Within WC, a (0001) film of VSn2 (about 7 Å thick) is found to have a net magnetic moment μ of 0.8 μB per atom. Within hybrid DFT (HSE06), a (11-20) film of TiV2C2 (about 7 Å thick (on the ordered crystal's own axes), with Zr for the outermost Ti) is found to have a net magnetic moment μ of 0.2 μB per atom. monoclinic Co₄Rh₂Ir (C2/m, no. 12) was studied in HSE12s, where its net magnetic moment μ equals 1.5 μB per atom. CuTa2O6 (P-1) was studied in HSE12s (remark: not the ground state), where its net magnetic moment μ equals 0.1 μB per atom. A (110) surface slab of ZnNi₄ (approximately 12 Å thick, {210} in cubic notation, with platinum replacing the outermost nickel) was studied in HISS, where its net magnetic moment μ equals 0.5 μB per atom. Within TASK, the (11-20) surface of LaMnSbO6 (P312) (7.7 Å film) is found to have a net magnetic moment μ of 0.3 μB per atom. Within HSE12s, a (010)-oriented surface of orthorhombic VK₂Cl₃F (Immm, no. 71) (7.3 Å thick film) (remark: not the ground state) is found to have a net magnetic moment μ of 0.4 μB per atom. tetragonal Sn₂ZnTm (P4/nmm, no. 129) was studied in PBEsol+U, where its net magnetic moment μ equals 0.3 μB per atom. A (112̄0) surface slab of PtCo₃Rh (thickness ≈ 8 Å, Cu substituted for the outermost Rh) was studied in hybrid DFT (HSE06), where its net magnetic moment μ equals 1.4 μB per atom. Within PBEsol+SOC, monoclinic cerium diphosphide (P2₁/c, no. 14) is found to have a net magnetic moment μ of 0.1 μB per atom. monoclinic Ni₂Co₄Mn (Cm, no. 8) was studied in MGGAC, where its net magnetic moment μ equals 1.7 μB per atom. hexagonal Mn₂Ge (P6₃/mmc, no. 194) was studied in HISS, where its net magnetic moment μ equals 2.3 μB per atom. A (010) surface slab of InNb₂Ti₂ (thickness: approx. 11 Å, indexing: ordered cell, substitution: Ga for outermost In) was studied in DFT-PBEsol, where its net magnetic moment μ equals 0.0 μB per atom. A (001)-oriented surface of monoclinic BiMnCuSe₃ (P2₁/m, no. 11) (16.5 Å thick film) was studied in DFT (r2SCAN) (remark: not the ground state), where its net magnetic moment μ equals 0.8 μB per atom. monoclinic Co₃MgCaO₈ (Cm, no. 8) was studied in DFT-PBEsol, where its net magnetic moment μ equals 0.2 μB per atom. Within r2SCAN+rVV10, a nanosheet of monoclinic CrPS₃Te (C2/m, no. 12) (layer count 2) is found to have a net magnetic moment μ of 0.5 μB per atom. Within TASK, a (110) surface slab of RhTa₄ (approximately 10 Å thick, {310} in cubic notation, with vanadium replacing the outermost tantalum) is found to have a net magnetic moment μ of 0.8 μB per atom. A (100)-oriented surface of tetragonal Pt₂MnTa (I4/mmm, no. 139) (7.7 Å thick film) was studied in hybrid DFT (HSE06), where its net magnetic moment μ equals 0.9 μB per atom. A (112̄0)-oriented surface of rhombohedral FePtO₂ (R3̄m, no. 166) (5.6 Å thick film) was studied in hybrid DFT (HSE06), where its net magnetic moment μ equals 1.2 μB per atom. Within DFT-PBEsol, the (11-20) surface of Ta2VO6 (P-31m) (7.7 Å film) is found to have a net magnetic moment μ of 0.3 μB per atom. A (100)-oriented surface of monoclinic SnFe₅ (C2/m, no. 12) (14.3 Å thick film) was studied in DFT (r2SCAN), where its net magnetic moment μ equals 2.3 μB per atom. rhombohedral Ir₄FeIn₃O₁₄ (R3̄m, no. 166) was studied in DFT-PBEsol (remark: doubtful), where its net magnetic moment μ equals 0.1 μB per atom. Within DFT (r2SCAN), the (001) surface of CuMoO4-III (P-1) (5.8 Å film) (remark: not the ground state; doubtful: two programs disagree under PBEsol) is found to have a net magnetic moment μ of 0.2 μB per atom. A (001)-oriented surface of cubic manganese hexafluorotitanate (Fm3̄m, no. 225) (15.8 Å thick film) was studied in HISS, where its net magnetic moment μ equals 0.6 μB per atom.